tetragonal Al8CuPt2Ru (P422, #89), neutral ruthenium-on-platinum antisite defect (Ru_{Pt}) (next to 8 Al and 2 Cu), relative to the pure elements, supercell of 24 atoms; r²SCAN-L; formation energy 0.61 eV
tetragonal Zn3Ni2Nb (P4/mmm, #123); PET-OMat-S (machine-learned potential); shear modulus (Hill average) 43.25 GPa; Young's modulus (Hill average) 118.0 GPa; elastic constant C11 177.8 GPa; elastic constant C12 121.3 GPa; elastic constant C13 139.7 GPa; elastic constant C33 148.2 GPa
hexagonal ordered Nb2BSn0.5Ge0.5(11-20) (P-6m2, #187), 6.5 Å slab; DFT (r2SCAN); mean distance to the nearest neighbour 2.336 Å; distance between the film's outermost nuclei 5.238 Å; shortest distance between two atoms 2.184 Å
tetragonal BiPd12Sc2Sb (I4/mmm, #139); DFT (PBEsol); density of states within about 0.4 eV of the Fermi level 0.404 states/eV per atom; energy of mixing from ScPd6Sb and ScPd6Bi in the P4/mmm structure 0.519 meV/atom
tetragonal Pt5Co(110) (P4/mmm, #123), 7.7 Å slab; DFT (PBEsol); mean distance to the nearest neighbour 2.615 Å; distance between the film's outermost nuclei 5.771 Å; shortest distance between two atoms 2.496 Å
Sr2Ag (C2/m); DFT (r2SCAN) (remark: without LO-TO splitting); highest zone-center phonon 110 cm-1
Pb8STe7 (P-1), Sn substituting for Pb (site 2 of 4), 1 in 16; DFT (r2SCAN); substitution energy 0.48 eV
tetragonal Al2CuO4 (I41/amd, #141), magnesium incorporated on the copper sublattice (Mg_{Cu}), 1/4 substitution; hybrid DFT (HSE06); net spin moment of the cell 3 μB; largest spin moment on one atom 0.823 μB
In5NP2As2 (Cm), (010) surface, 6.1 Å film; HISS; theoretical smallest direct gap 1.786 eV
rhombohedral AgY3Ca3S8 (R-3m, #166), neutral yttrium vacancy (V_{Y}), 30-atom supercell; DFT (PBEsol); net spin moment of the cell 1 μB; largest spin moment on one atom 0.231 μB
PbO2 (C2/m), (110) surface, 8.8 Å film; DFT-LDA; theoretical band gap 0.23 eV [observed: bulk PbO2 (β, P42/mnm): optical gap = 1.7 eV]
tetragonal Sn2NiAuBa(100) (P4/nmm, #129), 7.0 Å slab; DFT (PBEsol); density of states within about 0.2 eV of the Fermi level 0.732 states/eV per atom
L12 Ni3Sn (Pm-3m), Ca substituting for Sn, 1 in 8; hybrid DFT (HSE06); substitution energy 1.76 eV
IrAl5 (I4/mcm), neutral Ir vacancy, 48-atom cell; DFT (r2SCAN); density of states within about 0.4 eV of the Fermi level 0.294 states/eV per atom
YCu6Ge2 (P4/mmm), Pb substituting for Ge, 1 in 8; PET-OMat-S (machine-learned potential); substitution energy 1.66 eV
monoclinic La2Cl5At (Pm, #6), neutral astatine interstitial (At_{i}), 32-atom supercell; DD-RSH-CAM; theoretical widest gap near the Fermi level 2.591 eV; theoretical gap between filled and empty levels 2.591 eV; net spin moment of the cell 1 μB; largest spin moment on one atom 0.725 μB
TiGeO4 (P21212), Sb substituting for Ge, 1 in 8; mBEEF (remark: doubtful: it includes the strain energy of another functional's geometry); substitution energy 1.61 eV
triclinic ordered SnS1.5Te0.5 (P1, #1), arsenic incorporated on the tellurium sublattice (As_{Te}) (site 1 of 2), 1/4 substitution; rVV10 (remark: doubtful); substitution energy 0.57 eV
GaCu2Ca2, film, in (100) orientation,, ~8 Å thick; HISS; theoretical band gap 0.00 eV
monoclinic ordered In0.6Al0.1Ga0.3P0.4As0.6 (Pm, #6); MACE-MPA-0 (machine-learned potential); longitudinal speed of sound in a polycrystal 4.448 km/s; transverse speed of sound in a polycrystal 2.329 km/s; elastic Debye temperature 261.5 K
Zn3NiZr2, film, in (10-10) orientation,, roughly 9 angstroms thick, using the ordered phase's crystallographic axes, outermost zinc atoms replaced by mercury; DFT (r2SCAN); density of states within about 0.2 eV of the Fermi level 0.681 states/eV per atom; spin polarisation near the Fermi level 5.85 %; largest spin moment on one atom 0.778 μB
trigonal Ga6P5As (P31m, #157); DFT (r2SCAN); electron effective mass 0.18 m_e
monoclinic WSrO4 (C2/c, #15), cobalt incorporated on the tungsten sublattice (Co_{W}), 1/4 substitution; DFT (r2SCAN) (remark: doubtful); theoretical widest gap near the Fermi level 1.916 eV
trigonal AlGa5N5As (P3m1, #156), neutral arsenic vacancy (V_{As}), relative to the pure elements, supercell of 48 atoms; DFT (PBEsol) (remark: doubtful); formation energy -1.05 eV
rhombohedral Si6C (R3m, #160), germanium incorporated on the carbon sublattice (Ge_{C}) (site 1 of 2), 1/8 substitution; rev-vdW-DF2 (remark: doubtful: it includes the strain energy of another functional's geometry); substitution energy -1.86 eV
monoclinic NiNbZrP (P21/m, #11), neutral nickel-on-zirconium antisite defect (Ni_{Zr}), relative to the pure elements, supercell of 32 atoms; hybrid DFT (HSE06) (remark: doubtful: it includes the strain energy of another functional's geometry); formation energy 2.83 eV
Hf5Ge3N (P63/mcm), neutral Hf vacancy (17-fold site), 36-atom cell, from the pure elements; DFT (r2SCAN); formation energy 3.48 eV
L12 Pt3Co(111), 4.4 Å slab; DFT (PBEsol); theoretical band gap 0.00 eV
tetragonal ordered Mg0.25Cd0.75Po (I-42m, #121), indium incorporated on the magnesium sublattice (In_{Mg}), 1/4 substitution; DFT (r2SCAN) (remark: doubtful: the moment doesn't fit the electron count, so bands are partly filled on this k-mesh); net spin moment of the cell 0.502 μB; largest spin moment on one atom 0.082 μB
PdNi5 (P-62m), (10-10) surface, 3.8 Å film; HSE12s; theoretical band gap 0.00 eV
rhombohedral Ga4HgAs4S (R3m, #160); DFT (r2SCAN); electron effective mass 0.05 m_e
rhombohedral GaAgMgBa (R3m, #160), neutral barium interstitial (Ba_{i}), relative to the pure elements, supercell of 32 atoms; DFT (r2SCAN) (remark: doubtful); formation energy 1.76 eV